Simulation summary

Q: What does DFT (PBEsol) give for TiV$_{2}$WN$_{4}$ [P3m1] (remark: without LO-TO splitting)?
A: The highest-frequency Γ mode without LO–TO splitting is 664 1/cm.

Q: What does DFT (PBEsol) give for CaPbSe2 [R-3m] (remark: without LO-TO splitting)?
A: The highest-frequency Γ mode without LO–TO splitting is 197 1/cm.